With HSE06-D3(BJ)//r2SCAN+rVV10, we obtain for the reaction O-H* + HfCpCl3 → O-Hf(C5H5)Cl2* + HCl (HfCpCl3 = trichloro(cyclopentadienyl)hafnium) at a full inhibitor layer of aniline (bound by aniline + OH* → C6H6N* + H2O; 4.2 per nm²), less one molecule per cell, on a-HfO2 slab with 6.7 surface OH per nm² (surface cell area 1.19 nm²) (remark: not checked against measurements; from a constrained structure, not a true saddle; one patch of a glass that a learned potential made; the true top may be higher) a transition-state energy (relative to the separated reactants) of 0.18 eV, an activation barrier (from the adsorbed state) of 1.11 eV and a shift of the transition-state energy by the inhibitor (inhibited less uninhibited surface, each at its best site) of 1.59 eV.
With r2SCAN+rVV10, we obtain for the reaction [C4H9S]* + MoCl5 → Cl* + [C4H9S]MoCl4 at a full inhibitor layer of butanethiol (bound by BuSH + OH* → C4H9S* + H2O; 3.1 per nm²), less one molecule per cell, on a-Ta2O5 slab with 4.7 surface OH per nm² (surface cell area 1.27 nm²) (remark: not checked against measurements; one patch of a glass that a learned potential made; the slab has a lower form) a transition-state energy (relative to the separated reactants) of -1.43 eV, an activation barrier (from the adsorbed state) of 0.07 eV, a reaction energy (from the separated reactants to the adsorbed products) of -1.50 eV and a reaction energy (from the separated reactants to the separated products) of -0.60 eV.
Calculations on the reaction Ru(tmm)(CO)3 → C7H5O3Ru* + H* (by C-H scission; Ru(tmm)(CO)3 = tricarbonyl(trimethylenemethane)ruthenium) at a full inhibitor layer of butyl(dimethylamino)dimethylsilane (bound by SiMe2(nBu)(NMe2) → SiC8H20N* + ½ H2; 1.9 per nm²) on clean (0001) facet of Ru (surface cell area 1.57 nm²) with rev-vdW-DF2//r2SCAN+rVV10 (remark: not checked against measurements; a higher saddle may lie on the way; the inhibitors move aside, over an unknown barrier; the top may be a constrained point on the way into the layer) yield a transition-state energy (relative to the separated reactants) of 0.08 eV and a shift of the transition-state energy by the inhibitor (inhibited less uninhibited surface, each at its best site) of 3.12 eV.
Calculations on the reaction Ru(tmm)(CO)3 → Ru(tmm)(CO)2* + CO (Ru(tmm)(CO)3 = tricarbonyl(trimethylenemethane)ruthenium) at a full inhibitor layer of 3-hexyne (bound by hexyne → C6H10*; 0.6 per nm²) on disordered RuO2 layer on Ru(0001), with 3.8 OH per nm² (a model of ruthenium's native oxide) (surface cell area 1.57 nm²) with r2SCAN+rVV10 (remark: not checked against measurements; a spectator ligand has slipped on or left its metal; from a constrained structure, not a true saddle; one patch of a glass that a learned potential made; the true top may be higher) yield a transition-state energy (relative to the separated reactants) of 0.05 eV and a shift of the transition-state energy by the inhibitor (inhibited less uninhibited surface, each at its best site) of -0.27 eV.